Simulation summary

Calculations on the (001) surface of NaCl-type BiLu (thickness t = 18.4 Å) with GGA-PBEsol yield a surface energy per unit area of 0.59 J/m².